single Al adatom at an Cu-substituted B-type step of Al(111), with every second edge atom replaced by Cu; RPBE (remark: the same calculation in r2SCAN+rVV10 missed its lab check on barriers; the added element's arrangement is assumed); terrace migration energy for hopping, upper terrace 0.139 eV; edge-diffusion activation barrier at the lower step edge (hop mechanism) 0.382 eV; descent saddle-point energy for the hop mechanism, relative to the upper-edge adsorption site 0.221 eV; Ehrlich–Schwöbel barrier via hopping (saddle-point energy at the step minus that on the terrace) 0.126 eV; exchange barrier for interlayer transport down the step, measured from the upper-edge site 0.221 eV; step-edge (Ehrlich–Schwoebel) barrier for interlayer exchange, descent saddle minus terrace saddle 0.126 eV
single tantalum adatom at an A-type step, with its square microfacet, on Rh(111); RPBE (remark: the same calculation in r2SCAN+rVV10 missed its lab check on barriers; the adatom is metastable, as it's lower once it enters or rearranges the surface); terrace migration energy for hopping, upper terrace 0.383 eV; edge-diffusion activation barrier at the lower step edge (hop mechanism) 0.671 eV; descent saddle-point energy for the hop mechanism, relative to the upper-edge adsorption site 1.209 eV; Ehrlich–Schwöbel barrier via hopping (saddle-point energy at the step minus that on the terrace) 1.024 eV; exchange barrier for interlayer transport down the step, measured from the upper-edge site 0.233 eV; step-edge (Ehrlich–Schwoebel) barrier for interlayer exchange, descent saddle minus terrace saddle 0.048 eV
single Nb adatom at a step along the close-packed direction of Nb(110); RPBE (remark: the same calculation in r2SCAN+rVV10 missed its lab check on barriers; the slab's magnetism may be an artefact); terrace migration energy for hopping, upper terrace 0.241 eV; edge-diffusion activation barrier at the lower step edge (hop mechanism) 0.357 eV; descent saddle-point energy for the hop mechanism, relative to the upper-edge adsorption site 1.518 eV; Ehrlich–Schwöbel barrier via hopping (saddle-point energy at the step minus that on the terrace) 1.069 eV; exchange barrier for interlayer transport down the step, measured from the upper-edge site 0.302 eV; step-edge (Ehrlich–Schwoebel) barrier for interlayer exchange, descent saddle minus terrace saddle -0.147 eV
single tin adatom at an A-type step, with its square microfacet, on Ag(111); r²SCAN+rVV10 (remark: this method missed its lab check on barriers); terrace migration energy for hopping, upper terrace 0.061 eV; edge-diffusion activation barrier at the lower step edge (hop mechanism) 0.304 eV; descent saddle-point energy for the hop mechanism, relative to the upper-edge adsorption site 0.511 eV; Ehrlich–Schwöbel barrier via hopping (saddle-point energy at the step minus that on the terrace) 0.444 eV; exchange barrier for interlayer transport down the step, measured from the upper-edge site 0.028 eV; step-edge (Ehrlich–Schwoebel) barrier for interlayer exchange, descent saddle minus terrace saddle -0.040 eV
single Pd adatom at a step along the close-packed direction of Pd(100); r²SCAN+rVV10 (remark: this method missed its lab check on barriers; the slab's magnetism may be an artefact); terrace migration energy for hopping, upper terrace 0.806 eV; edge-diffusion activation barrier at the lower step edge (hop mechanism) 0.494 eV; descent saddle-point energy for the hop mechanism, relative to the upper-edge adsorption site 1.152 eV; Ehrlich–Schwöbel barrier via hopping (saddle-point energy at the step minus that on the terrace) 0.382 eV; exchange barrier for interlayer transport down the step, measured from the upper-edge site 0.877 eV; step-edge (Ehrlich–Schwoebel) barrier for interlayer exchange, descent saddle minus terrace saddle 0.107 eV
single iridium adatom at an A-type step, with its square microfacet, on Hf(0001); RPBE (remark: the same calculation in r2SCAN+rVV10 missed its lab check on barriers; the slab's magnetism may be an artefact); terrace migration energy for hopping, upper terrace 0.427 eV; descent saddle-point energy for the hop mechanism, relative to the upper-edge adsorption site 0.871 eV; Ehrlich–Schwöbel barrier via hopping (saddle-point energy at the step minus that on the terrace) 0.421 eV; exchange barrier for interlayer transport down the step, measured from the upper-edge site 0.795 eV; step-edge (Ehrlich–Schwoebel) barrier for interlayer exchange, descent saddle minus terrace saddle 0.345 eV
a single Zr adatom at an A step (with a square microfacet) of Co(0001); r²SCAN+rVV10 (remark: this method missed its lab check on barriers); terrace migration energy for hopping, upper terrace 0.145 eV; edge-diffusion activation barrier at the lower step edge (hop mechanism) 0.074 eV; descent saddle-point energy for the hop mechanism, relative to the upper-edge adsorption site 1.383 eV; Ehrlich–Schwöbel barrier via hopping (saddle-point energy at the step minus that on the terrace) 1.237 eV; exchange barrier for interlayer transport down the step, measured from the upper-edge site 0.842 eV; step-edge (Ehrlich–Schwoebel) barrier for interlayer exchange, descent saddle minus terrace saddle 0.697 eV
a single Al adatom at an A step (with a square microfacet) of Mg(0001); PBEsol (remark: the same calculation in r2SCAN+rVV10 missed its lab check on barriers; the adatom is metastable, as it's lower once it enters or rearranges the surface); terrace migration energy for hopping, upper terrace 0.058 eV; edge-diffusion activation barrier at the lower step edge (hop mechanism) 0.468 eV; descent saddle-point energy for the hop mechanism, relative to the upper-edge adsorption site 0.412 eV; Ehrlich–Schwöbel barrier via hopping (saddle-point energy at the step minus that on the terrace) 0.354 eV; exchange barrier for interlayer transport down the step, measured from the upper-edge site 0.103 eV; step-edge (Ehrlich–Schwoebel) barrier for interlayer exchange, descent saddle minus terrace saddle 0.046 eV
a single Ir adatom at a B step (with a triangular microfacet) of Au(111); PBEsol (remark: the same calculation in r2SCAN+rVV10 missed its lab check on barriers; the adatom is metastable, as it's lower once it enters or rearranges the surface; functionals disagree on its spin); terrace migration energy for hopping, upper terrace 0.179 eV; edge-diffusion activation barrier at the lower step edge (hop mechanism) 0.615 eV; descent saddle-point energy for the hop mechanism, relative to the upper-edge adsorption site 0.593 eV; Ehrlich–Schwöbel barrier via hopping (saddle-point energy at the step minus that on the terrace) 0.179 eV; exchange barrier for interlayer transport down the step, measured from the upper-edge site 0.052 eV; step-edge (Ehrlich–Schwoebel) barrier for interlayer exchange, descent saddle minus terrace saddle -0.362 eV
single aluminum adatom at the B-type step edge, with its triangular microfacet, on rhenium (0001); r²SCAN+rVV10 (remark: this method missed its lab check on barriers); terrace migration energy for hopping, upper terrace 0.261 eV; edge-diffusion activation barrier at the lower step edge (hop mechanism) 0.371 eV; descent saddle-point energy for the hop mechanism, relative to the upper-edge adsorption site 0.500 eV; Ehrlich–Schwöbel barrier via hopping (saddle-point energy at the step minus that on the terrace) 0.383 eV; exchange barrier for interlayer transport down the step, measured from the upper-edge site 0.900 eV; step-edge (Ehrlich–Schwoebel) barrier for interlayer exchange, descent saddle minus terrace saddle 0.783 eV
single niobium adatom at the B-type step edge, with its triangular microfacet, on ruthenium (0001); PBEsol (remark: the same calculation in r2SCAN+rVV10 missed its lab check on barriers); terrace migration energy for hopping, upper terrace 0.505 eV; edge-diffusion activation barrier at the lower step edge (hop mechanism) 0.542 eV; descent saddle-point energy for the hop mechanism, relative to the upper-edge adsorption site 1.012 eV; Ehrlich–Schwöbel barrier via hopping (saddle-point energy at the step minus that on the terrace) 0.710 eV; exchange barrier for interlayer transport down the step, measured from the upper-edge site 0.569 eV; step-edge (Ehrlich–Schwoebel) barrier for interlayer exchange, descent saddle minus terrace saddle 0.267 eV
a single Cu adatom at a B step (with a triangular microfacet) of Ti(0001); PBEsol (remark: the same calculation in r2SCAN+rVV10 missed its lab check on barriers); terrace migration energy for hopping, upper terrace 0.009 eV; edge-diffusion activation barrier at the lower step edge (hop mechanism) 0.134 eV; descent saddle-point energy for the hop mechanism, relative to the upper-edge adsorption site 0.883 eV; Ehrlich–Schwöbel barrier via hopping (saddle-point energy at the step minus that on the terrace) 0.919 eV; exchange barrier for interlayer transport down the step, measured from the upper-edge site 0.249 eV; step-edge (Ehrlich–Schwoebel) barrier for interlayer exchange, descent saddle minus terrace saddle 0.285 eV
single silver adatom at an A-type step, with its square microfacet, on Zr(0001); RPBE (remark: the same calculation in r2SCAN+rVV10 missed its lab check on barriers; the slab's magnetism may be an artefact); terrace migration energy for hopping, upper terrace 0.085 eV; exchange barrier for interlayer transport down the step, measured from the upper-edge site 0.639 eV; step-edge (Ehrlich–Schwoebel) barrier for interlayer exchange, descent saddle minus terrace saddle 0.705 eV